Calculations on Bi2Zr6Te (space group Amm2, No. 38) with r²SCAN yield a Zr 4d partial density of states at the Fermi level per eV per Zr atom of 0.97, a Bi 6s partial density of states at the Fermi level per eV per Bi atom of 0.010, a Bi 6p partial density of states at the Fermi level per eV per Bi atom of 0.12, a Te 5s partial density of states at the Fermi level per eV per Te atom of 0.013 and a Te 5p partial density of states at the Fermi level per eV per Te atom of 0.067. With r²SCAN, we obtain for Ga2CuRhLa (space group P4/nmm, No. 129) a La 5d partial density of states at the Fermi level per eV per La atom of 0.98, a La 4f partial density of states at the Fermi level per eV per La atom of 0.11, a Rh 4d partial density of states at the Fermi level per eV per Rh atom of 0.62, a Cu 3d partial density of states at the Fermi level per eV per Cu atom of 0.15, a Ga 4s partial density of states at the Fermi level per eV per Ga atom of 0.064 and a Ga 4p partial density of states at the Fermi level per eV per Ga atom of 0.74. Calculations on FeCo4Ni4 (space group I4/mmm) with r²SCAN yield a Fe 3d partial density of states at the Fermi level per eV per Fe atom of 0.56, a Co 3d partial density of states at the Fermi level per eV per Co atom of 0.92 and a Ni 3d partial density of states at the Fermi level per eV per Ni atom of 0.91. Calculations on ordered Hf0.5Ti1.5Bi (space group C2/m, No. 12) with r²SCAN yield a Hf 5d partial density of states at the Fermi level per eV per Hf atom of 0.63, a Ti 3d partial density of states at the Fermi level per eV per Ti atom of 0.68, a Bi 6s partial density of states at the Fermi level per eV per Bi atom of 0.010 and a Bi 6p partial density of states at the Fermi level per eV per Bi atom of 0.12. With r²SCAN, we obtain for CaHf2Pd9 (space group P4/mmm) a Ca 3d partial density of states at the Fermi level per eV per Ca atom of 0.21, a Hf 5d partial density of states at the Fermi level per eV per Hf atom of 0.35 and a Pd 4d partial density of states at the Fermi level per eV per Pd atom of 0.093. Calculations on Sn3Pd4NiSr2 (space group P-4m2, No. 115) with r²SCAN yield a Sr 4d partial density of states at the Fermi level per eV per Sr atom of 0.39, a Ni 3d partial density of states at the Fermi level per eV per Ni atom of 1.16, a Pd 4d partial density of states at the Fermi level per eV per Pd atom of 0.26, a Sn 5s partial density of states at the Fermi level per eV per Sn atom of 0.045 and a Sn 5p partial density of states at the Fermi level per eV per Sn atom of 0.61. With r²SCAN, we obtain for Ba5Al5Pb (space group P-6m2) a Ba 5d partial density of states at the Fermi level per eV per Ba atom of 0.28, an Al 3p partial density of states at the Fermi level per eV per Al atom of 0.31, a Pb 6s partial density of states at the Fermi level per eV per Pb atom of 0.003 and a Pb 6p partial density of states at the Fermi level per eV per Pb atom of 0.34. Calculations on RuLaH5 (space group P21/m, No. 11) with r²SCAN yield a La 5d partial density of states at the Fermi level per eV per La atom of 0.43, a La 4f partial density of states at the Fermi level per eV per La atom of 0.063, a Ru 4d partial density of states at the Fermi level per eV per Ru atom of 0.57 and a H 1s partial density of states at the Fermi level per eV per H atom of 0.021. Calculations on Cu12Ge3Si (space group P4/mmm) with r²SCAN yield a Cu 3d partial density of states at the Fermi level per eV per Cu atom of 0.12, a Ge 4s partial density of states at the Fermi level per eV per Ge atom of 0.11, a Ge 4p partial density of states at the Fermi level per eV per Ge atom of 0.51 and a Si 3p partial density of states at the Fermi level per eV per Si atom of 0.51. Calculations on Ir3Hf2Mg (space group P4/mmm, No. 123) with r²SCAN yield a Hf 5d partial density of states at the Fermi level per eV per Hf atom of 0.37 and an Ir 5d partial density of states at the Fermi level per eV per Ir atom of 0.32. With r²SCAN, we obtain for rhombohedral CaC6 a Ca 3d partial density of states at the Fermi level per eV per Ca atom of 0.34 and a C 2p partial density of states at the Fermi level per eV per C atom of 0.14. Calculations on AlMg3Ba2 (space group R-3m, No. 166) with r²SCAN yield a Ba 5d partial density of states at the Fermi level per eV per Ba atom of 1.28 and an Al 3p partial density of states at the Fermi level per eV per Al atom of 0.63.